DFT-r2SCAN run on YSc2Ir in Cmcm finished: electric field gradient (EFG) Vzz at yttrium nuclei = 6.29 ×10²¹ V/m², EFG asymmetry (Y) = 0.16, electric field gradient (EFG) Vzz at scandium nuclei = 0.59 ×10²¹ V/m², EFG asymmetry (Sc) = 0.58, magnitude of the Sc quadrupole coupling constant = 3.13 MHz, frequency of the uppermost Sc NQR line = 0.646 MHz
DFT-r2SCAN run on NiCo2Te4 in C2/m finished: electric field gradient (EFG) Vzz at nickel nuclei = -3.56 ×10²¹ V/m², EFG asymmetry (Ni) = 0.12, magnitude of the Ni quadrupole coupling constant = 13.9 MHz, frequency of the uppermost Ni NQR line = 6.98 MHz, electric field gradient (EFG) Vzz at cobalt nuclei = 1.17 ×10²¹ V/m², EFG asymmetry (Co) = 0.23
DFT-r2SCAN run on Ac2MgMnS6 in P21/c finished: electric field gradient (EFG) Vzz at magnesium nuclei = 0.38 ×10²¹ V/m², EFG asymmetry (Mg) = 0.40, magnitude of the Mg quadrupole coupling constant = 1.84 MHz, frequency of the uppermost Mg NQR line = 0.537 MHz, electric field gradient (EFG) Vzz at manganese nuclei = 1.60 ×10²¹ V/m², EFG asymmetry (Mn) = 0.18
DFT-r2SCAN run on Ba6PdAg5 in Cmmm finished: electric field gradient (EFG) Vzz at palladium nuclei = -0.33 ×10²¹ V/m², EFG asymmetry (Pd) = 0.37, magnitude of the Pd quadrupole coupling constant = 5.32 MHz, frequency of the uppermost Pd NQR line = 1.56 MHz
DFT-r2SCAN run on SrAlSn3 in C2/m finished: electric field gradient (EFG) Vzz at strontium nuclei = 1.51 ×10²¹ V/m², EFG asymmetry (Sr) = 0.86, magnitude of the Sr quadrupole coupling constant = 11.1 MHz, frequency of the uppermost Sr NQR line = 1.74 MHz, electric field gradient (EFG) Vzz at aluminum nuclei = -1.59 ×10²¹ V/m², EFG asymmetry (Al) = 0.12
DFT-r2SCAN run on Mg3WRh4 in I4/mmm finished: electric field gradient (EFG) Vzz at tungsten nuclei = -1.11 ×10²¹ V/m², EFG asymmetry (W) = 0.00, electric field gradient (EFG) Vzz at rhodium nuclei = 3.87 ×10²¹ V/m², EFG asymmetry (Rh) = 0.22
r2SCAN+rVV10 run on C12H9ClMnN8 in P-1 finished: electric field gradient (EFG) Vzz at manganese nuclei = -2.12 ×10²¹ V/m², EFG asymmetry (Mn) = 0.74, magnitude of the Mn quadrupole coupling constant = 16.9 MHz, frequency of the uppermost Mn NQR line = 4.67 MHz, electric field gradient (EFG) Vzz at chlorine nuclei = 35.3 ×10²¹ V/m², EFG asymmetry (Cl) = 0.13
DFT-r2SCAN run on Sr5Ag2O8 in I4/mmm finished: electric field gradient (EFG) Vzz at silver nuclei = 3.23 ×10²¹ V/m², EFG asymmetry (Ag) = 0.00, electric field gradient (EFG) Vzz at oxygen nuclei = 13.5 ×10²¹ V/m², EFG asymmetry (O) = 0.12, magnitude of the O quadrupole coupling constant = 8.36 MHz, frequency of the uppermost O NQR line = 2.50 MHz
r2SCAN+U run on FeTiMoO6 in P42nm finished: electric field gradient (EFG) Vzz at molybdenum nuclei = 2.06 ×10²¹ V/m², EFG asymmetry (Mo) = 0.71, magnitude of the Mo quadrupole coupling constant = 1.10 MHz, frequency of the uppermost Mo NQR line = 0.304 MHz
r2SCAN+rVV10 run on CsGeClF2 in P21/m finished: electric field gradient (EFG) Vzz at fluorine nuclei = 10.5 ×10²¹ V/m², EFG asymmetry (F) = 0.05
DFT-r2SCAN run on ZrNiPt2 in P4/mmm finished: electric field gradient (EFG) Vzz at zirconium nuclei = -2.67 ×10²¹ V/m², EFG asymmetry (Zr) = 0.00, magnitude of the Zr quadrupole coupling constant = 11.3 MHz, frequency of the uppermost Zr NQR line = 3.40 MHz, electric field gradient (EFG) Vzz at nickel nuclei = -2.33 ×10²¹ V/m², EFG asymmetry (Ni) = 0.00
r2SCAN+U run on orthorhombic CuTa2O6 finished: electric field gradient (EFG) Vzz at tantalum nuclei = 14.5 ×10²¹ V/m², EFG asymmetry (Ta) = 0.25, magnitude of the Ta quadrupole coupling constant = 1111 MHz, frequency of the uppermost Ta NQR line = 236 MHz
r2SCAN+U run on CaLa2CrO6 in P-1 finished: electric field gradient (EFG) Vzz at calcium nuclei = -2.18 ×10²¹ V/m², EFG asymmetry (Ca) = 0.87, magnitude of the Ca quadrupole coupling constant = 2.15 MHz, frequency of the uppermost Ca NQR line = 0.424 MHz, electric field gradient (EFG) Vzz at lanthanum nuclei = -13.5 ×10²¹ V/m², EFG asymmetry (La) = 0.77
DFT-r2SCAN run on Rh2PdZn3 in Cmmm finished: electric field gradient (EFG) Vzz at rhodium nuclei = -0.91 ×10²¹ V/m², EFG asymmetry (Rh) = 0.04, electric field gradient (EFG) Vzz at palladium nuclei = 1.84 ×10²¹ V/m², EFG asymmetry (Pd) = 0.73, magnitude of the Pd quadrupole coupling constant = 29.3 MHz, frequency of the uppermost Pd NQR line = 8.11 MHz
DFT-r2SCAN run on Pd8Sn2Se in C2/m finished: electric field gradient (EFG) Vzz at tin nuclei = -6.15 ×10²¹ V/m², EFG asymmetry (Sn) = 0.69, electric field gradient (EFG) Vzz at selenium nuclei = 4.54 ×10²¹ V/m², EFG asymmetry (Se) = 0.70
DFT-r2SCAN run on Nb2Mn3Ru in P63/mmc finished: electric field gradient (EFG) Vzz at niobium nuclei = -1.19 ×10²¹ V/m², EFG asymmetry (Nb) = 0.68, magnitude of the Nb quadrupole coupling constant = 9.17 MHz, frequency of the uppermost Nb NQR line = 1.47 MHz, electric field gradient (EFG) Vzz at manganese nuclei = 2.24 ×10²¹ V/m², EFG asymmetry (Mn) = 0.26
DFT-r2SCAN run on CaV2O6 in C2/m finished: electric field gradient (EFG) Vzz at calcium nuclei = 2.05 ×10²¹ V/m², EFG asymmetry (Ca) = 0.16, magnitude of the Ca quadrupole coupling constant = 2.02 MHz, frequency of the uppermost Ca NQR line = 0.432 MHz, electric field gradient (EFG) Vzz at vanadium nuclei = 2.76 ×10²¹ V/m², EFG asymmetry (V) = 0.28
DFT-r2SCAN run on PdCuSb2 in P-3m1 finished: electric field gradient (EFG) Vzz at palladium nuclei = -1.79 ×10²¹ V/m², EFG asymmetry (Pd) = 0.00, magnitude of the Pd quadrupole coupling constant = 28.6 MHz, frequency of the uppermost Pd NQR line = 8.57 MHz, electric field gradient (EFG) Vzz at copper nuclei = -3.72 ×10²¹ V/m², EFG asymmetry (Cu) = 0.00
r2SCAN+U+rVV10 run on TlMnTiCl6 in Cc finished: electric field gradient (EFG) Vzz at thallium nuclei = -4.25 ×10²¹ V/m², EFG asymmetry (Tl) = 0.11, electric field gradient (EFG) Vzz at manganese nuclei = 0.39 ×10²¹ V/m², EFG asymmetry (Mn) = 0.91, magnitude of the Mn quadrupole coupling constant = 3.12 MHz, frequency of the uppermost Mn NQR line = 0.837 MHz
r2SCAN+rVV10 run on BSeCl in C2/m finished: electric field gradient (EFG) Vzz at chlorine nuclei = 20.8 ×10²¹ V/m², EFG asymmetry (Cl) = 0.66, magnitude of the Cl quadrupole coupling constant = 41.2 MHz, frequency of the uppermost Cl NQR line = 22.0 MHz
r2SCAN+rVV10 run on Cs2PbZn2Te4 in C2/m finished: electric field gradient (EFG) Vzz at cesium nuclei = -4.25 ×10²¹ V/m², EFG asymmetry (Cs) = 0.33, magnitude of the Cs quadrupole coupling constant = 0.352 MHz, frequency of the uppermost Cs NQR line = 0.075 MHz, electric field gradient (EFG) Vzz at lead nuclei = 23.9 ×10²¹ V/m², EFG asymmetry (Pb) = 0.01
r2SCAN+rVV10 run on Zn2SiTe4 in P-42m finished: electric field gradient (EFG) Vzz at tellurium nuclei = 32.8 ×10²¹ V/m², EFG asymmetry (Te) = 0.93
DFT-r2SCAN run on Sr2MnPt4Ge3 in P-4m2 finished: electric field gradient (EFG) Vzz at strontium nuclei = 1.33 ×10²¹ V/m², EFG asymmetry (Sr) = 0.37, magnitude of the Sr quadrupole coupling constant = 9.84 MHz, frequency of the uppermost Sr NQR line = 1.62 MHz, electric field gradient (EFG) Vzz at manganese nuclei = 3.37 ×10²¹ V/m², EFG asymmetry (Mn) = 0.00
DFT-r2SCAN run on Ni9Sn2Sb in P4/mmm finished: electric field gradient (EFG) Vzz at tin nuclei = -0.05 ×10²¹ V/m², EFG asymmetry (Sn) = 0.00, electric field gradient (EFG) Vzz at antimony nuclei = 0.40 ×10²¹ V/m², EFG asymmetry (Sb) = 0.00, magnitude of the Sb quadrupole coupling constant = 5.21 MHz, frequency of the uppermost Sb NQR line = 1.56 MHz
r2SCAN+rVV10 run on NiSeCl in Pmmn finished: electric field gradient (EFG) Vzz at nickel nuclei = -4.59 ×10²¹ V/m², EFG asymmetry (Ni) = 0.04, magnitude of the Ni quadrupole coupling constant = 18.0 MHz, frequency of the uppermost Ni NQR line = 8.99 MHz, electric field gradient (EFG) Vzz at selenium nuclei = 8.22 ×10²¹ V/m², EFG asymmetry (Se) = 0.37
DFT-r2SCAN run on Na3Al(PO4)2 in C2/m finished: electric field gradient (EFG) Vzz at aluminum nuclei = -1.01 ×10²¹ V/m², EFG asymmetry (Al) = 0.60, magnitude of the Al quadrupole coupling constant = 3.58 MHz, frequency of the uppermost Al NQR line = 1.01 MHz, electric field gradient (EFG) Vzz at phosphorus nuclei = -2.20 ×10²¹ V/m², EFG asymmetry (P) = 0.05
DFT-r2SCAN run on LaAg(CO3)2 in C2/c finished: electric field gradient (EFG) Vzz at carbon nuclei = 2.88 ×10²¹ V/m², EFG asymmetry (C) = 0.12
DFT-r2SCAN run on Au2GaSn in Pmmn finished: electric field gradient (EFG) Vzz at gallium nuclei = -1.01 ×10²¹ V/m², EFG asymmetry (Ga) = 0.05, magnitude of the Ga quadrupole coupling constant = 4.17 MHz, frequency of the uppermost Ga NQR line = 2.09 MHz, electric field gradient (EFG) Vzz at tin nuclei = -1.86 ×10²¹ V/m², EFG asymmetry (Sn) = 0.86
r2SCAN+rVV10 run on LaYTe2 in R-3m finished: electric field gradient (EFG) Vzz at lanthanum nuclei = -0.48 ×10²¹ V/m², EFG asymmetry (La) = 0.00, magnitude of the La quadrupole coupling constant = 2.39 MHz, frequency of the uppermost La NQR line = 0.513 MHz, electric field gradient (EFG) Vzz at yttrium nuclei = -0.16 ×10²¹ V/m², EFG asymmetry (Y) = 0.00
DFT-r2SCAN run on Sr3Pd8Zn in R3m finished: electric field gradient (EFG) Vzz at zinc nuclei = -2.81 ×10²¹ V/m², EFG asymmetry (Zn) = 0.00, magnitude of the Zn quadrupole coupling constant = 8.28 MHz, frequency of the uppermost Zn NQR line = 2.48 MHz
r2SCAN+rVV10 run on H9Si3N in P-1 finished: electric field gradient (EFG) Vzz at nitrogen nuclei = -4.81 ×10²¹ V/m², EFG asymmetry (N) = 0.01, magnitude of the N quadrupole coupling constant = 2.38 MHz, frequency of the uppermost N NQR line = 1.79 MHz
DFT-r2SCAN run on Zr2TiPd4P4 in Pm finished: electric field gradient (EFG) Vzz at titanium nuclei = -1.82 ×10²¹ V/m², EFG asymmetry (Ti) = 0.04, magnitude of the Ti quadrupole coupling constant = 10.9 MHz, frequency of the uppermost Ti NQR line = 2.34 MHz